Q: What does PBEsol+D3(BJ) give for Zn4S2SeTe (P3m1, trigonal)?
A: The calculated band gap is 0.20 eV.

Task: estimate the HSEsol result for EuAgAl3 (I4mm).
Answer: calculated band gap 0.00 eV

Q: What does rSCAN give for GaBr2I (P63/mmc, hexagonal)?
A: The calculated band gap is 1.60 eV.

Q: What does M06-2X give for orthorhombic perovskite iron(II) titanate (remark: not the ground state)?
A: The calculated band gap is 5.64 eV.